r2SCAN+rVV10 predicts that I4/mmm Ba₂PbO₄(001)/I4/mmm Ba₂SnO₄(001) has a work of separation of 1.44 J/m², a shortest distance across of 2.59 Å and an interface dipole of 0.108 eV.

r2SCAN+rVV10 gives P4mm BaTiO₃(100)/P3̄m1 La₂O₂S(011̄1) a work of separation of 1.49 J/m² and a shortest distance across of 1.98 Å.

r2SCAN+rVV10 gives F4̄3m CdS(110)/Fm3̄m PbS(100), coincidence cell 3 a work of separation of 0.393 J/m², a shortest distance across of 2.73 Å and an interface dipole of 1.24 eV.

r2SCAN+rVV10 predicts that Pd(001) on HfO2(001) (baddeleyite structure) (remark: this method failed a lab check: a work of adhesion's change between two substrates) has a work of separation of 1.48 J/m², a work of adhesion (at most twice the metal's surface energy) of 1.48 J/m² and a contact angle of 107 degrees.

r2SCAN+rVV10 gives P-3m1 MgBr2(0001) on Cmcm InI(111) a work of separation of 0.197 J/m², a shortest distance across of 3.57 Å and an interface dipole of -0.170 eV.

r2SCAN+rVV10 gives P42/mnm MgF2(100) on P-3m1 HfS2(0001) a work of separation of 0.207 J/m², a shortest distance across of 3.01 Å and an interface dipole of 0.301 eV.

r2SCAN+rVV10 gives I4̄2d CuAlS₂(101)/C222₁ Y₃TaO₇(110), coincidence cell 2 a work of separation of 1.54 J/m², a shortest distance across of 1.74 Å and an interface dipole of 1.69 eV.

r2SCAN+rVV10 predicts that Pm3̄m SrTiO₃(100)/I4̄2d CuInSe₂(110) has a work of separation of 0.675 J/m², a shortest distance across of 2.12 Å and an interface dipole of -2.84 eV.

r2SCAN+rVV10 gives Pm-3m RbCaF3(100) on Pm-3m SrTiO3(100) a work of separation of 1.13 J/m², a shortest distance across of 2.02 Å and an interface dipole of -1.72 eV.

r2SCAN+rVV10 gives P42/nmc ZrO2(001) on P63/mmc BN(0001), fit 2 a work of separation of 0.320 J/m², a shortest distance across of 2.91 Å and an interface dipole of 0.0905 eV.

r2SCAN+rVV10 gives C2/m In₂Si₂O₇(110)/P4₂/mnm GeO₂(100) a work of separation of 0.305 J/m², a shortest distance across of 2.49 Å and an interface dipole of 0.478 eV.

r2SCAN+rVV10 gives Cmce Ga(111)/R3̄m NaScO₂(101̄4) (remark: this method failed a lab check: work of separation) a work of separation of 0.786 J/m².